Simulation summary

HSE06 run on copper molybdate-III, Al substituting for Cu (Al_Cu), 1 out of 4 (remark: not the ground state; doubtful: it includes the strain energy of another functional's geometry) finished: substitutional energy = -4.72 eV
r2SCAN+D3(BJ) run on MgZn2N2 in P-3m1, (10-11) surface, 7.7 Å film finished: ionization potential (IP) = 4.04 eV
PBEsol run on Co13Ni3 in Amm2 finished: N(E) within ~0.4 eV of E_F = 0.957 states/eV per atom, spin polarisation in the vicinity of the Fermi level = -55.79 %, maximum atom-resolved spin moment = 1.666 μ_B
PBEsol run on Sc3Ru2Ni in P4/mmm, Fe substituting for Ni (Fe_Ni), 1 out of 4 finished: substitutional energy = 1.37 eV
r2SCAN run on NaVF4 in P21/c, Cl substituting for F (Cl_F) (site 3 of 4), 1 out of 32 finished: unit-cell parameter a = 7.899 Å, unit-cell edge length b = 5.287 Å, unit cell dimension c = 7.696 Å, average distance from the dopant site to its 2 nearest neighbors = 2.344 Å, volume change per atom = 2.993 %
PBEsol+DMFT run on LiTiSi2O6 clinopyroxene in C2/c, (001) surface, t_film = 7.4 Å finished: highest long-lived on-site d-electron moment in the paramagnetic (PM) phase = 0.899 μ_B, largest instantaneous d-shell magnetic moment = 1.395 μ_B
r2SCAN run on MgY2Ni in P4/mmm, neutral Mg interstitial, 32-atom cell finished: max. displacement of host atoms = 3.233 Å
HSE06 run on hexagonal palladium monotelluride, (10-10) surface, t_film = 14.4 Å (remark: doubtful: it includes the strain energy of another functional's geometry) finished: surface energy = 0.40 J m⁻²
r2SCAN run on La4Cu4AsP3 in Imm2 finished: N(E) within ~0.4 eV of E_F = 0.579 states/eV per atom, mixing energy relative to LaCuP and LaCuAs in the P63/mmc structure = 2.386 meV atom⁻¹
PET-MAD-S 1.6 (machine-learned potential) run on TiIr3 in P63/mmc finished: polycrystalline shear modulus in the Voigt-Reuss-Hill approximation = 151.2 GPa, VRH Young's modulus = 380.2 GPa, C11 = 493.4 GPa, C12 = 146.6 GPa, C13 = 135.0 GPa, C33 = 525.5 GPa
r2SCAN run on Mg2Pd3Zn4 in C2/m, (100) surface, t_film = 8.3 Å finished: N(E) within ~0.2 eV of E_F = 0.318 states/eV per atom
HISS run on PdAg8 in I4/mmm, (110) surface, t_film = 12.1 Å finished: N(E) within ~0.2 eV of E_F = 0.191 states/eV per atom
LDA run on LaScAl4 in C2/m, neutral Sc vacancy (V_Sc), calculated in a cell of 36 atoms finished: N(E) within ~0.4 eV of E_F = 0.560 states/eV per atom
SevenNet-0 (machine-learned potential) run on Ti2Mn2Ir2AlGe in P-4m2, neutral Ti vacancy (V_Ti) (site 2 of 2), 32-atom cell, chemical potentials of the pure elements finished: formation energy = 1.74 eV
B1WC run on Sc3VO6 in R-3, Hf substituting for vanadium (Hf_V) (site 2 of 2), 1 out of 4 finished: theoretical widest band gap in the vicinity of the Fermi level = 2.117 eV, theoretical electronic gap between occupied and empty levels = 0.623 eV, total spin moment per cell = 7 μ_B, maximum atom-resolved spin moment = 2.449 μ_B
HSE06 run on K3Ag2AuAs2 in C2/m finished: atomic volume = 28.4 Å³/atom
N12 run on Sn4GeTe5 in C2/m, neutral O interstitial, 30-atom cell, from the pure elements (remark: doubtful: it includes the strain energy of another functional's geometry) finished: formation energy = -1.24 eV
r2SCAN-L run on Mg2ScWO6 in R3, Sr substituting for Mg (Sr_Mg) (site 2 of 2), 1 out of 8 finished: N(E) within ~0.4 eV of E_F = 0.552 states/eV per atom
TM run on Zr2VFe3 in R-3m (remark: doubtful) finished: N(E) within ~0.4 eV of E_F = 0.910 states/eV per atom, spin polarisation in the vicinity of the Fermi level = -16.90 %, maximum atom-resolved spin moment = 1.003 μ_B
r2SCAN run on SrCa2N2 in P-3m1, Si substituting for N (Si_N), 1 out of 12 finished: total spin moment per cell = 1 μ_B
r2SCAN+D3(BJ) run on WMo3S2Te6 in Pm, neutral Te vacancy (V_Te) (site 1 of 6), calculated in a cell of 24 atoms finished: N(E) within ~0.4 eV of E_F = 0.371 states/eV per atom
PBEsol run on CaLaInSn in F-43m finished: N(E) within ~0.4 eV of E_F = 0.672 states/eV per atom
WC run on kesterite CZTSe, Cl substituting for Se (Cl_Se), 1 out of 20 finished: theoretical electronic gap between occupied and empty levels = 0.000 eV
r2SCAN+rVV10 run on Mn3Ni2 in P4/mmm, (110) surface, t_film = 7.8 Å finished: total magnetic moment per atom = 2.68 μB per atom